Computed values

Calculations on Nb substituting for W in triclinic CuWO4 (space group P-1) (1 in 4) with DFT-HSE06 (remark: not the ground state) yield a computed energy of the lowest unoccupied state relative to the highest occupied state of 1.273 eV, a total magnetization of the cell of 3 Bohr magnetons and a highest spin magnetic moment among all atomic sites of 0.778 Bohr magnetons.
With DFT-PBEsol, we obtain for Ge(Sb) (site 2 of 2) in trigonal Ga6P3AsSb2 (space group P3m1, trigonal) (sublattice concentration 1/6) a computed energy of the lowest unoccupied state relative to the highest occupied state of 0.000 eV.
Calculations on W substituting for Nb in Nb2Ga3Al3 (space group P-4m2) (1 in 8) with DFT (LDA) yield a computed energy of the lowest unoccupied state relative to the highest occupied state of 0.000 eV.
With DFT-HSE06, we obtain for Sb(Ti) in Ruddlesden–Popper Sr3Ti2O7 (sublattice concentration 1/8) a computed energy of the lowest unoccupied state relative to the highest occupied state of 0.000 eV.
With DFT-HSE06, we obtain for Cu(Zn) in β-zinc molybdenum oxide (sublattice concentration 1/4) a computed energy of the lowest unoccupied state relative to the highest occupied state of 2.886 eV, a total magnetization of the cell of 1 Bohr magnetons and a highest spin magnetic moment among all atomic sites of 0.788 Bohr magnetons.
With HISS, we obtain for Vac(Mg)× (site 1 of 4) in tetragonal Mg7NiO8 (space group P4/mmm, tetragonal) (32-atom host supercell) a computed energy of the lowest unoccupied state relative to the highest occupied state of 0.138 eV, a total magnetization of the cell of 2 Bohr magnetons and a highest spin magnetic moment among all atomic sites of 1.339 Bohr magnetons.
Calculations on W(In) in chalcopyrite silver indium diselenide (sublattice concentration 1/8) with LC-ωPBE yield a computed energy of the lowest unoccupied state relative to the highest occupied state of 4.868 eV.
With DFT-HSE06, we obtain for P(As)× in orthorhombic In4NPAs2 (space group Pmm2, orthorhombic) (32-atom host supercell) a computed energy of the lowest unoccupied state relative to the highest occupied state of 0.000 eV.
With DFT (LDA), we obtain for Cl(S) (site 3 of 3) in trigonal ordered W0.5Mo0.5S0.75Te1.25 (space group P3m1, trigonal) (sublattice concentration 1/12) a computed energy of the lowest unoccupied state relative to the highest occupied state of 0.000 eV.
With r2SCAN0, we obtain for a neutral Sn vacancy (site 3 of 6) in Sn6GeSi5 (space group P3m1) (36-atom cell) a computed energy of the lowest unoccupied state relative to the highest occupied state of 0.000 eV and a highest spin magnetic moment among all atomic sites of 0.169 Bohr magnetons.
With vdW-DF-cx, we obtain for Cl(S) (site 4 of 5) in trigonal ordered HfSnS2.5Se1.5 (space group P3m1, trigonal) (sublattice concentration 1/15) a computed energy of the lowest unoccupied state relative to the highest occupied state of 0.000 eV.
Calculations on Te(Se)× in a sheet of ordered Zr0.5Ti0.5SeTe (36-atom host supercell) with DFT-PBEsol yield a computed energy of the lowest unoccupied state relative to the highest occupied state of 0.000 eV.
With B3LYP, we obtain for N(O) (site 1 of 3) in orthorhombic Mg3MnO4 (space group Pmmm, orthorhombic) (sublattice concentration 1/16) a computed energy of the lowest unoccupied state relative to the highest occupied state of 0.000 eV.
With AM05, we obtain for As(Te) (site 2 of 2) in monoclinic ordered GeSe0.5Te0.5 (space group Cm, monoclinic) (25% As substitution) a computed energy of the lowest unoccupied state relative to the highest occupied state of 0.000 eV.
Calculations on a neutral Te-on-Se antisite (site 1 of 3) in CdZn6Se3Te4 (space group R3m) (42-atom cell) with DFT (LDA) yield a computed energy of the lowest unoccupied state relative to the highest occupied state of 0.126 eV.
Calculations on tetragonal Rb3IrO4 (space group I4/mmm, tetragonal) with DFT-HSE06 yield a computed energy of the lowest unoccupied state relative to the highest occupied state of 1.571 eV and a highest spin magnetic moment among all atomic sites of 0.805 Bohr magnetons.
Calculations on Sn(Ge)× in triclinic ordered Ge0.5SiSn0.5C (space group P1, triclinic) (24-atom host supercell) with B1WC (remark: doubtful: the run may have ended in a false, metastable or unconverged electronic or spin state) yield a computed energy of the lowest unoccupied state relative to the highest occupied state of 0.000 eV.
Calculations on Te(I) in triclinic Cu2HgBr3I (space group P1, triclinic) (sublattice concentration 1/5) with DFT-HSE06 yield a computed energy of the lowest unoccupied state relative to the highest occupied state of 0.931 eV, a total magnetization of the cell of 1 Bohr magnetons and a highest spin magnetic moment among all atomic sites of 0.297 Bohr magnetons.
With DFT (LDA), we obtain for Mn(Ge) in thortveitite-type scandium digermanate (space group C2/m, monoclinic) (sublattice concentration 1/6) a computed energy of the lowest unoccupied state relative to the highest occupied state of 0.607 eV.
Calculations on N(O) (5-fold site) in orthorhombic strontium titanium oxide (space group Imma, orthorhombic) (4.17% N substitution) with GW (G0W0 from HSE06) yield a computed energy of the lowest unoccupied state relative to the highest occupied state of 1.743 eV.
With B3PW91, we obtain for Pd(Sn) in stannite AZTS (sublattice concentration 1/4) a computed energy of the lowest unoccupied state relative to the highest occupied state of 0.000 eV.
With AM05, we obtain for As(i)× in triclinic silver orthoarsenate (space group P-1, triclinic) (32-atom host supercell) a computed energy of the lowest unoccupied state relative to the highest occupied state of 0.000 eV.
With DD-r2SCANH, we obtain for N(O) (site 4 of 4) in orthorhombic Mg3Zn4O7 (space group Imm2, orthorhombic) (sublattice concentration 1/14) a computed energy of the lowest unoccupied state relative to the highest occupied state of 3.403 eV, a total magnetization of the cell of 1 Bohr magnetons and a highest spin magnetic moment among all atomic sites of 0.700 Bohr magnetons.
Calculations on Zn substituting for Li in LiBaSb (space group P63/mmc) (1 in 8) with DFT (LDA) yield a computed energy of the lowest unoccupied state relative to the highest occupied state of 0.000 eV.
With vdW-DF3-opt1, we obtain for Sn(In) (next to 4 As) in orthorhombic ordered InAs0.75Sb0.25 (space group Pmm2, orthorhombic) (sublattice concentration 1/16) a computed energy of the lowest unoccupied state relative to the highest occupied state of 0.000 eV.
Calculations on O(Se) in rock-salt tin(II) selenide (sublattice concentration 1/27) with DFT-PBEsol yield a computed energy of the lowest unoccupied state relative to the highest occupied state of 0.066 eV.
Calculations on Fe(Cl)× (1-fold site) in orthorhombic iron(IV) chloride (space group Cmmm, orthorhombic) (30-atom host supercell) with DFT-HSE06 yield a computed energy of the lowest unoccupied state relative to the highest occupied state of 0.000 eV, a total magnetization of the cell of 3 Bohr magnetons and a highest spin magnetic moment among all atomic sites of 4.009 Bohr magnetons.
Calculations on Vac(Si)× in monoclinic ordered Ge0.875Si0.125 (space group Pm, monoclinic) (32-atom host supercell) with DFT-HSE06 yield a computed energy of the lowest unoccupied state relative to the highest occupied state of 0.000 eV.
With MN15, we obtain for vanadium substituting for Si in orthorhombic dibarium silicate (space group Pnma, orthorhombic) (sublattice concentration 1/4) a computed energy of the lowest unoccupied state relative to the highest occupied state of 4.806 eV, a total magnetization of the cell of 1 Bohr magnetons and a highest spin magnetic moment among all atomic sites of 0.895 Bohr magnetons.
Calculations on Bi substituting for Te in Cu2ZrSSeTe (space group P-1) (1 in 4) with DFT-HSE06 yield a computed energy of the lowest unoccupied state relative to the highest occupied state of 0.000 eV.
Calculations on monoclinic Ga5AlSb6 (space group Pm, monoclinic) with DFT (LDA) yield a computed energy of the lowest unoccupied state relative to the highest occupied state of 0.034 eV.
Calculations on Bi(Te) in tetragonal copper indium ditelluride (space group I-42d, tetragonal) (25% Bi substitution) with DFT-HSE06 yield a computed energy of the lowest unoccupied state relative to the highest occupied state of 0.000 eV.